formula, case, theory, remark, result
"free-standing ZrO₂ slab (parent phase: cubic Fm-3m, orientation: (111), cation layers: 5)", with 4 H2O taken up on each face per 45 Å² cell, one-shot HSE06 on r2SCAN+rVV10 orbitals and geometries, "not checked against measurements; the film left that phase as it relaxed, and what it became depends on the search", "slab energy in excess of the bulk crystal and free H₂O at 0 K, divided by the total area of both surfaces -0.471 J/m²; E − E_ref (ref.: bulk monoclinic P21/c with isolated H₂O at 0 K) 42.9 meV per cation"
"freestanding (001)-oriented HfO₂ thin film 6 cation layers thick, cut from the ferroelectric orthorhombic Pca2_1 phase", "polar axis c, with 2 × (OH⁻ added on the positive face and H⁺ added on the negative face) per 26 Å² cell, faces named by its polarization as cut", one-shot HSE06 on r2SCAN+rVV10 orbitals and geometries, "not checked against measurements; the film left that phase as it relaxed, and what it became depends on the search", "slab energy in excess of the bulk crystal and free H₂O at 0 K, divided by the total area of both surfaces 0.251 J/m²; E − E_ref (ref.: bulk monoclinic P21/c with isolated H₂O at 0 K) 140.2 meV per cation"
"freestanding (111)-oriented Hf₀.₅Zr₀.₅O₂ thin film 5 cation layers thick, cut from the ferroelectric orthorhombic Pca2_1 phase", "polar axis c, Hf and Zr in alternate planes, with 4 × (O replaced by NH) on each face per 45 Å² cell", LDA on r2SCAN+rVV10 geometries, not checked against measurements; includes the effect of the field from its faces' net charge, "slab excess energy over the bulk crystal and isolated NH₃ and H₂O at 0 K, divided by the combined area of both faces 3.086 J/m²; energy with respect to the bulk monoclinic (P21/c) phase and isolated NH₃ and H₂O molecules at 0 K 917.6 meV per cation; energy per O-to-NH exchange on the clean film by reaction with NH₃ and loss of H₂O (products minus reactants) 1.060 eV"